HSE06 hybrid DFT predicts that Sn on Hf's site next to interstitial O in monoclinic HfO2 (P21/c) (charge -1, spin 1/2, about C1 symmetry, nucleus: Hf with 8 O at 2.06 to 2.32 Å, 2.1 Å from the atom with the most spin) (remark: this charge is never the stable one; the isotropic part lacks core polarization) has an isotropic hyperfine coupling constant of ¹⁷⁷Hf of -26.6 MHz and a dipolar ¹⁷⁷Hf hyperfine coupling constant T (A∥ = a_iso + 2T) of -0.59 MHz.
DD-PBE0 on HSE06 geometries gives Mn substituting for Hf in ordered Hf0.5Zr0.5O2 (Pc) (polar orthorhombic phase, Hf and Zr in alternate (001) planes, charge 0, spin 3/2, about C1 symmetry, nucleus: Hf with 7 O at 2.02 to 2.37 Å, 3.43 Å from the atom with the most spin) (remark: hardly checked against measurements for such a metal; the isotropic part lacks core polarization) an isotropic hyperfine coupling constant of ¹⁷⁷Hf of 2.01 MHz and a dipolar ¹⁷⁷Hf hyperfine coupling constant T (A∥ = a_iso + 2T) of 0.23 MHz.